First-principles data

- Cl₃Cr, free-standing 2D crystal, at the lattice parameters of CrBr₃: LDA maximum local spin moment 2.756 Bohr magnetons